We ran r2SCAN+rVV10 on the band of the O-H stretch of hydrogen-bonded OH bonded to Hf and Si (one mode per cell) at the reacting site before the step O-HfCl3* + NH3 → O-HfCl2(NH2)* + HCl (earlier: HfCl4 binds at O-H and loses Cl as HCl) on α-cristobalite SiO$_{2}$(101) surface with 4.9 single silanol groups per nm² (1.6 nm² cell) (remark: such values missed their lab check in r2SCAN+rVV10; rough for a hydrogen-bonded group) and found that its anharmonic wavenumber (Morse estimate) is 3326 cm-1.

When the band of the symmetric N-H stretch of weakly hydrogen-bonded NH2 bonded to Hf and Si (one mode per cell) at the reacting site before the step N-HfCl3* + NH3 → N-HfCl2(NH2)* + HCl (earlier: HfCl4 binds at N-H and loses Cl as HCl) on β-Si$_{3}$N$_{4}$(0001) surface terminated with 6.0 NH$_{2}$ and 6.0 NH per nm² (1.5 nm² cell) is calculated with r2SCAN+rVV10 (remark: such values missed their lab check in r2SCAN+rVV10; rough for a hydrogen-bonded group), the anharmonic wavenumber (Morse estimate) is 3295 cm-1.